DFT results

HISS run on alpha-Al2O3 (R-3c), Ge on Al's site, net spin 1 μB at charge 0 and 0 μB at charge -1 (remark: one charge is never the lowest (negative U); such values missed their lab check) finished: emission width at 0 K (electron capture at charge 0) = 0.84 eV, emission width at 0 K (hole capture at charge -1) = 0.77 eV
PBEsol on HSE06 geometries run on AlN (aluminium nitride), scandium-nitrogen pair (Sc(Al)–Nᵢ), charge +2, spin 1/2, about Cs symmetry, nucleus: N with 4 Al at 1.84 to 1.91 Å, 3.02 Å from the atom with the most spin, mean of 2 alike (remark: the sign means little, as η is near 1) finished: quadrupole coupling eQVzz/h of ¹⁴N = -0.20 MHz
r2SCAN run on amorphous oxide with a metal composition of In:Ga:Zn = 2:1:3, In atom (bonded to 5 O; 3.34 Å from the defect) at interstitial H (charge -1; as H on metal; nearest metals Zn at 1.7 Å, Ga at 1.8 Å, In at 2.6 Å, Ga at 3.0 Å and Zn at 3.0 Å) (remark: such values missed their lab check, which had only other elements; a learned potential made the glass; usually not the lowest form at this charge) finished: quadrupole coupling C_Q of ¹¹⁵In = 221 MHz, field-gradient asymmetry η = 0.72
r2SCAN run on zircon (ZrSiO₄), chlorine interstitial defect, in the lowest form on its migration path (remark: a rival form or path lies close; not checked against measurements) finished: lowest principal value of the elastic dipole (positive if it expands the crystal) (charge +1, Fermi level at the valence band top) = 6.7 eV, middle principal value of the elastic dipole (positive if it expands the crystal) (charge +1, Fermi level at the valence band top) = 18.8 eV, highest principal value of the elastic dipole (positive if it expands the crystal) (charge +1, Fermi level at the valence band top) = 22.3 eV
PBEsol ΔSCF on r2SCAN+rVV10 geometries run on clean In₀.₅Ga₀.₅As(110), O atom (bonded to 2 H, and to Ga of the surface) of intact adsorbed H2O, coverage 0.69 per nm² (remark: not checked against measurements; the alloy is an ordered stand-in) finished: core-level O 1s binding-energy shift (relative to O bonded to 2 H in gaseous H2O) = -1.58 eV
DD-PBE0 on HSE06 geometries run on monoclinic ZrO2 (P21/c), Nb on Zr's site next to Sr on Zr's site, charge -2, spin 1/2, about C1 symmetry, nucleus: Zr with 7 O at 1.99 to 2.31 Å, 3.92 Å from the atom with the most spin (remark: hardly checked against measurements for such a metal; the isotropic part is numerically unsure by about 3 MHz; the isotropic part lacks core polarization) finished: isotropic ⁹¹Zr hyperfine coupling a = 4.43 MHz
HSE06 run on alpha-quartz silicon(IV) oxide, iridium interstitial defect, charge 0, spin 1/2, about C1 symmetry, nucleus: O with 2 Si at 1.63 to 2.03 Å and 1 Ir at 1.97 Å, 1.97 Å from the atom with the most spin finished: isotropic ¹⁷O hyperfine coupling a = -5.19 MHz, axial ¹⁷O hyperfine coupling b (A∥ = a + 2b) = -6.42 MHz, net spin on the atom (in its Voronoi cell) = 0.035 electrons, net s spin on the atom (in its PAW sphere) = 0.001 electrons, net p spin on the atom (in its PAW sphere) = 0.015 electrons
r2SCAN molecular dynamics run on SiC (P63mc), recoiling Si atom, 4H polytype, on one of the polytype's inequivalent sites, bonded to 4 C, 192-atom cell at 0 K, kicked about 3° off [11-20], 37° from pointing at a bonded neighbour, on a line that passes 0.2 Å from the Si atom 3.1 Å ahead, one trajectory after a recoil of 56.3 eV finished: potential energy over the perfect crystal's (at 36.87 fs) = 39.28 eV, potential energy over the perfect crystal's (at 55.42 fs) = 43.83 eV, potential energy over the perfect crystal's (at 83.25 fs) = 39.50 eV, potential energy over the perfect crystal's (at 124.05 fs) = 37.51 eV, potential energy over the perfect crystal's (at 184.47 fs) = 37.26 eV, potential energy over the perfect crystal's (at 277.3 fs) = 34.57 eV
r2SCAN-D4/SMD//B3LYP-D4 run on breaking of the Sc-O bond in a cluster model of Sc₂O₃, Sc(OH)F(H₂O)-OSc(OH)₂(H₂O), on reaction with F⁻ in the aqueous phase, 3 further explicit waters, etchant at 1 mol/L, a path on which the metal first binds the new group (remark: this method missed its lab check; the change with temperature is unreliable; the metal has fewer neighbors than in many solids, so may react far more easily than its film; the metal may hold too few waters; ωB97M-V's barriers on metals are below measured ones; forms with a further bridge, which can be much lower, were left out) finished: log10 of the Eyring rate per bond in s⁻¹ (80 °C, 1 mol/L of etchant) = 7.0
RPBE//PBE0-D3(BJ) run on the gas-phase reaction CH2CCHNH2 → CHCCHNH2 + H (remark: not checked against measurements) finished: reaction enthalpy at 298 K = 336.7 kJ/mol
rev-vdW-DF2 run on solid Mo(C13H28N3)(NtBu)2Cl (C13H28N3 has SMILES CC(C)N=C([N-]C(C)C)N(C(C)C)C(C)C), molecular crystal, space group P-1, 2 formula units per primitive cell, hypothetical packing copied from the W analogue (remark: this method missed its lab check on differences between like compounds; this functional's sublimation energies depend on the pseudopotentials) finished: static sublimation energy (no vibrations) = 139.2 kJ/mol, sublimation enthalpy at 298 K (estimated as the static energy minus 2RT) = 134.3 kJ/mol, energy to separate the crystal into unrelaxed molecules = 145.0 kJ/mol, energy change of a free molecule on relaxing from its shape in the crystal = -5.8 kJ/mol
r2SCAN+rVV10 run on bare β-Ga₂O₃ (010) surface, surface Ga atom (bonded to 5 O; 1.7 Å below the adsorbate-free surface's top heavy atom) beside reacted GaMe3 (split into C2H6Ga (on O) and CH3 (on Ga)), coverage 0.73 per nm² (remark: the surface is metastable, as it has a lower form; other products may be lower) finished: shortest bond length Ga-O = 1.85 Å, longest bond length Ga-O = 2.14 Å
HSE06 on r2SCAN geometries run on AlF₃ (aluminium trifluoride), fluorine recoil atom, α-AlF3 structure, bonded to 2 Al, 176-atom cell at 0 K, kicked about 3° off [0001], 54° from pointing at a bonded neighbour, on a line that passes 0.8 Å from the F atom 4.1 Å ahead, one trajectory after a recoil of 15.7 eV (remark: not checked against measurements) finished: potential energy over the perfect crystal's (at the trajectory's highest frame) = 11.90 eV
HSE06 run on silicon monovacancy near the interface of Al₂O₃ with the (001) face of silicon, 8.6 Å into the Si from interface 1, the upper (001) face of Si against Al2O3, at a site bonded to 4 Si (remark: one site in one model; the defect moves or rebonds away from this site) finished: net spin moment (charge state -1) = 1 μB, shortest distance across the vacancy, Si-Si (charge state -1) = 2.42 Å, largest Hirshfeld spin of one atom, on Si (charge state -1) = 0.45 μB
r2SCAN run on amorphous In-Ga-Zn oxide (In:Ga:Zn = 1:3:6), Ga atom (bonded to 4 O; 3.08 Å from the defect) at an O vacancy with one H 2.3 Å away (charge -1; as H on metal; the missing O was bonded to 1 Ga and 3 Zn; the metals nearest to the vacant site are Ga at 1.5 Å, Zn at 1.7 Å, Zn at 1.7 Å, Zn at 2.6 Å and In at 3.4 Å) (remark: such values missed their lab check; a learned potential made the glass; metals trap two of the electrons, and in HSE06 such forms are almost never as stable as charge +1) finished: quadrupole coupling C_Q of ⁷¹Ga = -16.2 MHz, field-gradient asymmetry η = 0.76
LAK on r2SCAN geometries run on amorphous GaZnO_x (Ga/Zn = 1/5), O atom (bonded to 4 Zn; 3.35 Å from the defect) at an O vacancy holding one H (charge +1; as H on metal; the missing O was bonded to 4 Zn; nearest metals Zn at 1.6 Å, Zn at 2.0 Å, Zn at 2.1 Å, Zn at 2.9 Å and Zn at 3.5 Å) (remark: such values missed their lab check; a learned potential made the glass) finished: quadrupole coupling C_Q of ¹⁷O = -1.68 MHz
PBE0-D3(BJ) on r2SCAN+rVV10 geometries run on a-C:H network whose H atomic fraction is 36% (represented by C₉₆H₅₄), reaction C=C + HBr → C(Br)-CH of one molecule with one C=C bond, at one 1.35 Å bond picked for a low transition state, with the attacked C bonded to 1 H and 2 C, and the double bond's other C to 1 H and 2 C at angles of 118° and 125° to the bond (remark: barely checked against measurements; the glass is a bond-switching model; probably about 0.2 eV too low, to judge by coupled cluster on molecules; the highest of 2 saddles) finished: transition-state energy (relative to the free gas and the empty glass) = 0.42 eV
PBEsol (partly with r2SCAN force constants) + T-matrix run on ZnTe (zinc telluride), oxygen atom occupying a tellurium lattice site, neutral, O relaxed off the site (remark: not checked against measurements) finished: lowest resonant phonon-scattering frequency (sharp or broad, from the scattering phase shifts) = 2.4 THz
PBEsol run on LaCu₂Si₂ (I4/mmm) (remark: not checked against measurements) finished: electron-phonon coupling constant λ = 0.274, transport electron-phonon coupling constant λ_tr (along a) = 0.279, transport electron-phonon coupling constant λ_tr (along c) = 0.279, logarithmic average phonon energy ω_log = 18.9 meV
B3LYP-D4/C-PCM run on first transition state in the aqueous cleavage of the Si-Sb bond of Si(OH)3-SbH2 (a cluster model of antimony-doped silicon) by water, 3 further explicit waters, in pure water, associative path; at this point: Si-O forms finished: Si-Sb distance (bond to the leaving group) = 2.591 Å, magnitude of the imaginary frequency = 104 cm-1, Si-O distance (forming bond) = 2.274 Å, angle between the forming bond and the bond to the leaving group = 80 degrees
TASK on r2SCAN geometries run on MgZnO₂:Hf (space group Pmc2₁) with Hf substituting 12.5% of Zn, [Hf_Zn] = 2.6×10²¹ cm⁻³, ordered alloy, periodic array of neutral dopants, at the undoped r2SCAN lattice, no spin-orbit coupling (remark: not checked against measurements; the host is distorted throughout the cell) finished: mean energy of the Hf d level in the conduction band (above the valence band edge) = 7.32 eV, bottom of the Hf d level in the conduction band (above the valence band edge) = 6.31 eV, top of the Hf d level in the conduction band (above the valence band edge) = 8.64 eV, filling of the Hf d level in the conduction band = 0.0 %, share on Hf of the Hf d level in the conduction band = 55 %
HSE06-D3(BJ)//r2SCAN+rVV10 with a ωB97M-V cluster correction run on Si(100)-(2×1):H (one H per dimer atom), reaction Si-H* + SiH2(NEt2)2 → Si-NEt2* + SiH3(NEt2) (ligand's swap with surface hydrogen), 1.18 nm² cell (remark: not checked against measurements; a higher saddle may lie on the way; a lower path may exist; crowded by its periodic images) finished: activation barrier (from the adsorbed state) = 1.25 eV, transition-state energy (relative to the separated reactants) = 0.50 eV, reverse barrier (from the adsorbed products) = 1.01 eV, overall barrier (largest rise from any state to a later one, desorption included) = 1.25 eV
r2SCAN run on rhombohedral lanthanum aluminium oxide (R-3c), Feᵢ diffusion, path: the lowest for long-range travel along one line, charge +3 (remark: rough, as the host's stress is far from linear; a rival form or path lies close; not checked against measurements) finished: migration volume (positive if pressure raises the barrier) = 5.4 Å³
r2SCAN+rVV10 run on wurtzite ZnO (0001) slab model (space group P63mc, 7 cation layers, no substrate), 2×2 cell, with 2 × (OH⁻ added on the positive face and H⁺ added on the negative face), doped with 1 Be for Zn per 36 Å² cell, dopants in the middle layers (remark: not checked against measurements; sensitive to the arrangement of H; its sign can depend on which middle layer the dopants took) finished: change on doping in the vacuum-level step (polarization's positive face minus polarization's negative face) = 0.20 eV